Simulation summary

| crystal | space group | system | theory | remark | change in relaxed cleavage energy per chlorine atom (energy of segregation from the crystal to the cleaved surface, negative means embrittlement) [eV] | relative change in relaxed work of separation with respect to the pure crystal [%] | relaxed W_sep (total for the two surfaces) [J m-2] |
|---|---|---|---|---|---|---|---|
| cubic titanium mononitride | Fm-3m, No. 225 | cleavage along a (100) plane doped with Cl at N sites, 2.79 Cl/nm² (1 per 4 in-plane primitive cells), charge-neutral cell, cleaved between planes 2.12 Å apart, Ti and N in the outermost layer of both faces | r²SCAN+rVV10 on r²SCAN geometries | not checked against measurements | -4.47 | -55.9 | 1.577 |